crystal, space group, case, method, remark, energy relative to the Cm order with 46% unlike pairs [meV/atom]
Sn4S3Se5, "Cm, No. 8", "ordering with Cm symmetry, 54% of pairs unlike", PBE+D3(BJ), -, 0.030
In2GaAlP4, P1, Cm order with 54% unlike pairs, r2SCAN, doubtful: it includes the strain energy of another functional's geometry, -11.87
InGaAl2Sb4, "P1, No. 1", "ordering with Cm symmetry, 54% of pairs unlike", HSE06, doubtful: it includes the strain energy of another functional's geometry, 1.200